Computed values

Within DFT-PBEsol, ZnMgO$_2$ (space group R$\bar{3}$m) (+1% strain along the [11$\bar{2}$0] axis, no transverse cell relaxation) (remark: without LO-TO splitting) is found to have a highest phonon wavenumber at q = 0 (without LO–TO splitting) of 606 cm-1. Within SevenNet-0 (machine-learned potential), PbZrSr$_2$O$_6$ (space group P4/mmm) (remark: without LO-TO splitting) is found to have a highest phonon wavenumber at q = 0 (without LO–TO splitting) of 725 cm-1.